At the r2SCAN level, the (101̄0) facet of rhombohedral Bi1 In5 [R32, #155] (9.9 Å thin film) (remark: doubtful: the cells may differ in a second way, such as a distortion that only some of them made, so their differences needn't come from the stated change) shows a density of states within about 0.2 eV of the Fermi energy of 0.344 states/eV per atom.
At the HSE06 level, LuFe2Si2 [I4/mmm] shows a density of states within about 0.2 eV of the Fermi energy of 0.574 states/eV per atom.
According to HSE06, a (110) film of MnPt2Al (about 12 Å thick) (remark: not the ground state) has a density of states within about 0.2 eV of the Fermi energy of 0.305 states/eV per atom, an electron spin polarization in an energy window around E_F of -9.20 % and a max. atomic spin moment m_s of 4.558 Bohr magnetons.
At the r2SCAN+SOC level, the (101) facet of tetragonal Hf3 Si2 [P4/mbm, #127] (9.6 Å thin film) shows a density of states within about 0.2 eV of the Fermi energy of 0.736 states/eV per atom.
According to PBEsol+SOC, the (311) facet of awaruite (Ni₃Fe) (4.2 Å thin film) has a density of states within about 0.2 eV of the Fermi energy of 1.079 states/eV per atom, a max. atomic spin moment m_s of 2.990 Bohr magnetons and a magnitude of the largest atomic orbital magnetic moment of 0.083 Bohr magnetons.
According to r2SCAN, the (10-11) surface of Fe3Ge2 [R-3m] (16.7 Å film) has a density of states within about 0.2 eV of the Fermi energy of 0.506 states/eV per atom, an electron spin polarization in an energy window around E_F of -14.07 % and a max. atomic spin moment m_s of 2.888 Bohr magnetons.
According to HSE12s, the (100) facet of tetragonal Al1 Cu5 Zn2 [I4/mmm, #139] (5.6 Å thin film) (remark: doubtful) has a density of states within about 0.2 eV of the Fermi energy of 0.245 states/eV per atom.
At the PBEsol level, the (101̄1) facet of rhombohedral Cu1 Ni2 Sn4 [R3̄m, #166] (10.7 Å thin film) shows a density of states within about 0.2 eV of the Fermi energy of 0.399 states/eV per atom.
According to r2SCAN, the (311) facet of cubic Au3 Cu1 [Pm3̄m, #221] (7.2 Å thin film) has a density of states within about 0.2 eV of the Fermi energy of 0.271 states/eV per atom.
According to LDA, the (112̄0) facet of trigonal Ca1 Cu2 Mg1 P2 [P3̄m1, #164] (5.9 Å thin film) has a density of states within about 0.2 eV of the Fermi energy of 0.125 states/eV per atom.
According to TM, the (100) surface of HfAuAg [P4/nmm] (8.6 Å film) has a density of states within about 0.2 eV of the Fermi energy of 0.672 states/eV per atom.
At the r2SCAN+SOC level, the (010) surface of Ca3Pd4Sn2 [C2/m] (9.0 Å film) (remark: doubtful) shows a density of states within about 0.2 eV of the Fermi energy of 0.575 states/eV per atom.
According to rev-vdW-DF2, the (100) surface of CaRhSi [P4/nmm] (8.2 Å film) has a density of states within about 0.2 eV of the Fermi energy of 0.584 states/eV per atom.
According to optPBE-vdW, the (100) surface of Hf3RhCo2 [Cmmm] (9.0 Å film) has a density of states within about 0.2 eV of the Fermi energy of 0.661 states/eV per atom.
At the BLYP level, the (010) facet of monoclinic Cu2 Ni1 Rh1 [C2/m, #12] (5.1 Å thin film) shows a density of states within about 0.2 eV of the Fermi energy of 1.352 states/eV per atom, an electron spin polarization in an energy window around E_F of -53.08 % and a max. atomic spin moment m_s of 0.590 Bohr magnetons.
At the MGGAC level, the (112̄0) facet of hexagonal Ge1 Nb1 Ru1 [P6̄m2, #187] (6.4 Å thin film) shows a density of states within about 0.2 eV of the Fermi energy of 0.830 states/eV per atom.